Calculated properties

1. CaMgAsO4F (space group C2/c), Na substituting for Ca, 1 in 4: EV93 M_tot per cell 0.999 μB, largest on-site spin moment 0.362 μB
2. monoclinic PbZr₃O₇ (space group P2₁/m), F atom occupying an O lattice site (site 6 of 7), on 1 of 28 sublattice sites: DFT-PBEsol M_tot per cell 1 μB, largest on-site spin moment 0.065 μB
3. rhombohedral NaTl₂BiI₆ (space group R3), Pb atom occupying a Tl lattice site (site 1 of 2), 25% Pb substitution: TASK M_tot per cell 1 μB, largest on-site spin moment 0.306 μB
4. CsKCdPb (space group Ama2), In substituting for Pb, 1 in 8: DFT-r2SCAN M_tot per cell 1 μB, largest on-site spin moment 0.138 μB
5. wolframite-type gallium orthotantalate, Lu atom occupying a Ta lattice site, on 1 of 8 sublattice sites: r²SCAN-L M_tot per cell 2 μB, largest on-site spin moment 0.512 μB
6. monoclinic SrCuTaS₄ (space group P2₁/m), Mg atom occupying a Cu lattice site, on 1 of 4 sublattice sites: DFT-r2SCAN M_tot per cell 1 μB, largest on-site spin moment 0.303 μB
7. monoclinic Sr₂CoZnO₂Se₂ (space group Cm), neutral Co vacancy, simulation box of 32 atoms: DFT-r2SCAN (remark: doubtful: the moment doesn't fit the electron count, so bands are partly filled on this k-mesh) M_tot per cell 3.444 μB, largest on-site spin moment 2.396 μB
8. orthorhombic BaAu₂SiSe₄ (space group I222), neutral Si antisite on the Au site, simulation box of 32 atoms: rev-vdW-DF2 M_tot per cell 0.908 μB, largest on-site spin moment 0.126 μB